{"formula": "MgCdGe2P4", "sg": "I-4", "xc": "vdW-DF-cx", "direction-averaged hole mass mh (harmonic mean) [m0]": 0.225, "Hill shear modulus [GPa]": 30.91, "E_Hill [GPa]": 79.82, "maximum phonon frequency at Γ (simulation cell) [1/cm]": 378.4, "MgGeP2–CdGeP2 mixing energy (I-42d endmembers as reference) [meV/atom]": -1.388, "VRH Poisson's ratio": 0.291}
{"formula": "In3P2As", "sg": "Imm2", "xc": "PW91", "remark": "doubtful: the gap is so narrow that the bands may be inverted", "direction-averaged hole mass mh (harmonic mean) [m0]": 0.049}
{"formula": "lead(II) selenite", "case": "nanosheet", "xc": "PBEsol", "direction-averaged hole mass mh (harmonic mean) [m0]": 2.241}
{"formula": "Ge3SnSi2N8", "sg": "R-3m", "xc": "PBE+D3(BJ)", "direction-averaged hole mass mh (harmonic mean) [m0]": 0.678}
{"formula": "Ge2SSe", "sg": "Pmc21", "xc": "rev-vdW-DF2", "direction-averaged hole mass mh (harmonic mean) [m0]": 0.436}
{"formula": "CaFCl", "sg": "P3m1", "xc": "GLLB-SC", "direction-averaged hole mass mh (harmonic mean) [m0]": 2.801}
{"formula": "Cu3AgBr4", "sg": "P-43m", "xc": "AM05", "direction-averaged hole mass mh (harmonic mean) [m0]": 0.616, "Hill shear modulus [GPa]": 4.84, "E_Hill [GPa]": 13.99, "maximum phonon frequency at Γ (simulation cell) [1/cm]": 167.5, "AgBr–CuBr mixing energy (F-43m endmembers as reference) [meV/atom]": 9.034, "VRH Poisson's ratio": 0.445}
{"formula": "cadmium metastannate", "sg": "R32", "xc": "PBE", "remark": "doubtful", "direction-averaged hole mass mh (harmonic mean) [m0]": 1.758}
{"formula": "Sn3Ge5S4Se4", "sg": "Pm", "case": "nanosheet, 1 layer thick", "xc": "r2SCAN+rVV10", "direction-averaged hole mass mh (harmonic mean) [m0]": 0.465}
{"formula": "Sc2AlInN4", "sg": "Cm", "xc": "PBE", "direction-averaged hole mass mh (harmonic mean) [m0]": 0.524}
{"formula": "Ga2TeSe", "sg": "P63mc", "case": "sheet, 3 layers", "xc": "r2SCAN+D3(BJ)", "direction-averaged hole mass mh (harmonic mean) [m0]": 1.760}
{"formula": "InGaS2", "sg": "P63mc", "xc": "PBE+D3(BJ)", "direction-averaged hole mass mh (harmonic mean) [m0]": 0.308}